First-principles data

Formula	Space group	System	Functional	Remark	Q with thermal equilibrium vacancies (Ru-rich limit) [eV]	Q with thermal equilibrium vacancies (Ti-rich limit) [eV]
RuTi	Pm-3m	vacancy-mediated Os diffusion, Ti-substitutional, in a pair with V_Ti, rich limits at Δμi = 0 or zero vacancy formation energy, whichever is reached first, without other compounds	RPBE on r²SCAN geometries	the same calculation in r2SCAN missed its lab check; may not be converged with the cell's size; an upper bound; diffusion in real samples may be far faster	4.40	5.89